First-principles data

Compound, Space group, System, Theory, Result
ZnBe3Se4, P-43m, (331) face, r2SCAN, surface energy per unit area 0.70 J m-2
RbLaSi2Te2O12, C2, -, r2SCAN+rVV10, theoretical density 4.62 g/cm³; energy relative to the most stable decomposition products 117 meV/atom; cohesive energy of the solid 5.18 eV/atom